First-principles data

r2SCAN predicts that Sc2HfZrAs4 in P2/m, monoclinic has a ratio of absorption cross-section to particle volume for a small sphere suspended in water at wavelengths of 400 to 700 nm of 13 μm²/μm³ and a ratio of absorption cross-section to particle volume for a small sphere suspended in water at wavelengths of 700 to 1350 nm of 12 μm²/μm³.

r2SCAN predicts that Hf3NbZn12 in P4/mmm, tetragonal has a ratio of absorption cross-section to particle volume for a small sphere suspended in water at wavelengths of 400 to 700 nm of 19 μm²/μm³ and a ratio of absorption cross-section to particle volume for a small sphere suspended in water at wavelengths of 700 to 1350 nm of 6.6 μm²/μm³.

r2SCAN gives Sc3RhGa3 in C2/m a ratio of absorption cross-section to particle volume for a small sphere suspended in water at wavelengths of 400 to 700 nm of 19 μm²/μm³ and a ratio of absorption cross-section to particle volume for a small sphere suspended in water at wavelengths of 700 to 1350 nm of 5.7 μm²/μm³.

r2SCAN gives ScWMo in Imma, orthorhombic a ratio of absorption cross-section to particle volume for a small sphere suspended in water at wavelengths of 400 to 700 nm of 11 μm²/μm³ and a ratio of absorption cross-section to particle volume for a small sphere suspended in water at wavelengths of 700 to 1350 nm of 4.4 μm²/μm³.

r2SCAN predicts that Ir2PtZn4 in Cmmm has a ratio of absorption cross-section to particle volume for a small sphere suspended in water at wavelengths of 400 to 700 nm of 20 μm²/μm³ and a ratio of absorption cross-section to particle volume for a small sphere suspended in water at wavelengths of 700 to 1350 nm of 5.3 μm²/μm³.

r2SCAN gives Nb5Ga13 in Cmmm, orthorhombic a ratio of absorption cross-section to particle volume for a small sphere suspended in water at wavelengths of 400 to 700 nm of 6.6 μm²/μm³ and a ratio of absorption cross-section to particle volume for a small sphere suspended in water at wavelengths of 700 to 1350 nm of 3.5 μm²/μm³.

r2SCAN predicts that YIrPO in P4/nmm, tetragonal has a ratio of absorption cross-section to particle volume for a small sphere suspended in water at wavelengths of 400 to 700 nm of 11 μm²/μm³ and a ratio of absorption cross-section to particle volume for a small sphere suspended in water at wavelengths of 700 to 1350 nm of 8.4 μm²/μm³.

r2SCAN gives Ba2AgAu2 in P4/mbm, tetragonal a ratio of absorption cross-section to particle volume for a small sphere suspended in water at wavelengths of 400 to 700 nm of 33 μm²/μm³ and a ratio of absorption cross-section to particle volume for a small sphere suspended in water at wavelengths of 700 to 1350 nm of 8.2 μm²/μm³.

r2SCAN gives ZrAgZn2 in Cmcm, orthorhombic a ratio of absorption cross-section to particle volume for a small sphere suspended in water at wavelengths of 400 to 700 nm of 16 μm²/μm³ and a ratio of absorption cross-section to particle volume for a small sphere suspended in water at wavelengths of 700 to 1350 nm of 5.7 μm²/μm³.

r²SCAN+rVV10 gives Y5AuTe4 in I4/m a ratio of absorption cross-section to particle volume for a small sphere suspended in water at wavelengths of 400 to 700 nm of 19 μm²/μm³ and a ratio of absorption cross-section to particle volume for a small sphere suspended in water at wavelengths of 700 to 1350 nm of 10 μm²/μm³.

r2SCAN gives YRh2In in P4/mmm, tetragonal a ratio of absorption cross-section to particle volume for a small sphere suspended in water at wavelengths of 400 to 700 nm of 19 μm²/μm³ and a ratio of absorption cross-section to particle volume for a small sphere suspended in water at wavelengths of 700 to 1350 nm of 5.7 μm²/μm³.

r2SCAN gives Y3AgAl3Sn2 in P-62m, hexagonal a ratio of absorption cross-section to particle volume for a small sphere suspended in water at wavelengths of 400 to 700 nm of 13 μm²/μm³ and a ratio of absorption cross-section to particle volume for a small sphere suspended in water at wavelengths of 700 to 1350 nm of 3.8 μm²/μm³.

r2SCAN predicts that La2NiCuZn4 in Amm2, orthorhombic has a ratio of absorption cross-section to particle volume for a small sphere suspended in water at wavelengths of 400 to 700 nm of 15 μm²/μm³ and a ratio of absorption cross-section to particle volume for a small sphere suspended in water at wavelengths of 700 to 1350 nm of 5.2 μm²/μm³.

r2SCAN gives Ba3Sr3Au4 in Amm2, orthorhombic a ratio of absorption cross-section to particle volume for a small sphere suspended in water at wavelengths of 400 to 700 nm of 54 μm²/μm³ and a ratio of absorption cross-section to particle volume for a small sphere suspended in water at wavelengths of 700 to 1350 nm of 6.2 μm²/μm³.

r2SCAN gives Nb5Ru6Ga in C2/m, monoclinic a ratio of absorption cross-section to particle volume for a small sphere suspended in water at wavelengths of 400 to 700 nm of 7.6 μm²/μm³ and a ratio of absorption cross-section to particle volume for a small sphere suspended in water at wavelengths of 700 to 1350 nm of 3.3 μm²/μm³.

r2SCAN predicts that La2NiZn3Ge4 in P-4m2, tetragonal has a ratio of absorption cross-section to particle volume for a small sphere suspended in water at wavelengths of 400 to 700 nm of 16 μm²/μm³ and a ratio of absorption cross-section to particle volume for a small sphere suspended in water at wavelengths of 700 to 1350 nm of 4.2 μm²/μm³.